We ran PBEsol on TaCrBa2O6 (space group Fm-3m) (remark: not the ground state) and found that its formation energy is -2.87 eV per atom. When Ti2TaGe2Si4 (space group C222) is calculated with PBEsol, the volume is 14.5 Å³ per atom.